Simulation summary

formula; case; theory; remark; thermochemical reaction threshold ΔE(0 K) [eV]
H⁺ fragment ion production via e⁻ + SnHBr₂ → SnBr₂ + H⁺ + 2e⁻ in the gas phase; -; B2GP-PLYP-D3(BJ)//ωB97X-D3(BJ); not checked against measurements; 14.52
non-resonant production of the V⁺/H⁻ ion pair by electron impact on gaseous VH; -; ωB97M-V//ωB97X-D3(BJ); not checked against measurements; 8.35
dissociative electron ionisation of isolated PdO(OH) (products: PdO, OH⁺, 2 e⁻); -; PBE0-D3(BJ)//ωB97X-D3(BJ); not checked against measurements; 15.70
gas-phase dissociative electron attachment e⁻ + Ru(acac)(cod) → Ru(cod)⁻ + acac; acac: acetylacetonato, cod: 1,5-cyclooctadiene; B2GP-PLYP-D3(BJ)//ωB97X-D3(BJ); not checked against measurements; 4.07